a free-standing (110) film of 8 cation layers cut from cubic (fluorite, Fm-3m) CeO2 (with 6 H2O taken up on each face per 42 Å² cell) was studied in LDA on r²SCAN+rVV10 geometries (remark: not checked against measurements), where its energy relative to the bulk cubic (fluorite, Fm-3m) phase and free H2O at 0 K equals -457.3 meV per cation.